Computed values

SnGe4Se4Te in Cm, v_Ge^{0} defect (site 4 of 4), 30-atom cell
functional: HSE06 hybrid DFT
calculated maximum bandgap in the neighbourhood of the Fermi energy: 0.260 eV
calculated ε(lowest unoccupied) − ε(highest occupied): 0.000 eV

GeSiCSn in Pmm2
functional: PET-MAD-S 1.6 (machine-learned potential)
cell volume per atom: 18 Å^3/atom

Ba2SrAg6 intermetallic in P-31m, C_i^{0} defect, 27-atom cell
functional: optPBE-vdW
density of states within about 0.4 eV of the Fermi energy: 0.427 states/eV per atom

CoCu3Al intermetallic in I4mm, (1 1 0) face, 5.6 Å film
functional: DFT (PBEsol)
surface formation energy: 1.7 J m-2